Computed values

SrPd5 [P6/mmm], (30-31) surface | DFT-LDA | work function 4.47 eV
Ca5Ni9As7 (10-10) [P-6, hexagonal] | the study of adsorption in HSE06 (starting from r2SCAN's structures) (remark: on one of two sides that nearly tie) | adsorption energy of CO by HSE06 -1.223 eV | adsorption energy of H less that of CO by HSE06 0.66 eV